## 4H-silicon carbide (space group P63mc), phosphorus atom occupying a carbon lattice site paired with a scandium atom occupying a silicon lattice site, on the quasi-cubic site of C and the quasi-cubic site of Si, net spin 1 μB at charge +1 and 0 μB at charge 0
HISS results
remark: such barriers missed their lab check, and real ones can be far lower
activation barrier for capture of a hole at charge 0, Marcus model: 0.00 eV

## porous low-k organosilicate glass (SiCOH) with two methyl groups per three Si atoms (simulated as Si27C18O45H54), reaction Si-CH3 + HBr → Si-Br + CH4 of one molecule with one Si-CH3 bond, at one 1.84 Å bond picked for a low transition state, with the attacked Si bonded to 3 O and 1 C, and the leaving C to 3 H and 1 Si at angles of 111°, 111° and 112° to the bond
PBE0-D3(BJ) on r2SCAN+rVV10 geometries results
remark: the same calculation in r2SCAN+rVV10 missed its lab check on reaction energies; the glass is a bond-switching model
reaction energy ΔE (from the isolated molecule and bare glass, byproduct released as gas, negative if favorable): -1.03 eV

## bare bixbyite In2O3(111), ligand transfer O* + MoF6 → O-MoF5* + F*, which hands F to a top In atom (originally bonded to 5 O), 1.78 nm² cell
r2SCAN+rVV10 results
remark: not checked against measurements; a halogen has also taken the site of a surface O
minimum ΔE_rxn over the sites sampled (separated reactants → product): -3.49 eV

## Si0.5Ge0.5(100)(2×1) with two H per dimer (one on each atom), etch step (*Si)Si(OH)3 + H2O(g) → *SiH + Si(OH)4(g) (H2O breaking the last Si-Si back bond; once the site has reacted with 2 H2O), at the Si that starts bonded to O at 1.63, O at 1.64, O at 1.64 and Si at 2.35 Å, whose 2.35 Å bond breaks, 1.22 nm² cell
HSE06-D3(BJ)//r2SCAN+rVV10 with a ωB97M-V cluster correction results
remark: not checked against measurements; may include the relief of strain in an etched pit; one random arrangement of the alloy
energy of the separated products relative to the separated reactants: -1.05 eV
energy of the adsorbed products relative to the separated reactants: -1.55 eV
E_des of the gaseous product: 0.50 eV

## 2H-aluminum nitride, osmium atom occupying an aluminum lattice site, charge +3, spin 1, about C3v symmetry, nucleus: Os with 4 N at 1.86 to 1.90 Å, part of the defect and with the most spin
DD-PBE0 on HSE06 geometries results
∫(ρ↑ − ρ↓) dV over the atom's Voronoi cell: 1.160 electrons

## Ru50W50 in amorphous form, melt-quenched
PBEsol results
remark: a learned potential made the glass
ρ: 15.9 g/cm3

## wurtzite GaN with Mg on 16.7% of the cation sites and Zr on 16.7% of the cation sites, (0001) film at +2% biaxial strain, one quasi-random Ga32Mg8Zr8N48 cell, uniform polarization reversal through the layered hexagonal structure
r2SCAN+rVV10 results
remark: this method missed its lab check; real films switch at far lower fields
E_c (intrinsic, max. path slope, forward): 20.8 MV/cm
ideal coercive field from the steepest point of the switching energy profile, backward: 20.7 MV/cm

## gas-phase protolysis Mo(CH2CHCH2)Cp(CO)2 + CH3CH(CH3)OH → Mo(CH3CH(CH3)O)Cp(CO)2 + CH3CHCH2
transition-state theory with Eckart tunneling on PW6B95-D3(BJ)//ωB97X-D3(BJ) results
remark: the same calculation in ωB97M-V missed its lab check on rates
log10 rate constant (cm3 molecule-1 s-1, 100 °C, high-P limit): -28.6
log10 rate constant (cm3 molecule-1 s-1, 200 °C, high-P limit): -25.9
log10 rate constant (cm3 molecule-1 s-1, 300 °C, high-P limit): -24.1
log10 rate constant (cm3 molecule-1 s-1, 400 °C, high-P limit): -22.8